First-principles data

When SrAlSi (P-6m2) is calculated with rev-vdW-DF2, the E_form is -0.45 eV per atom.
When ZnLi4P2 (R-3m) is calculated with r²SCAN, the volumetric mass density is 2.59 g/cm³, the decomposition energy (negative if stable) is 65 meV per atom and the E_coh is 2.75 eV per atom.
When MgBa2Si (P4/nmm) is calculated with r²SCAN, the volume per atom is 37.0 Å³ per atom.
We ran r²SCAN on Ba2NaH2I3 (I4/mmm) and found that its net spin moment is 0.00 Bohr magnetons per atom.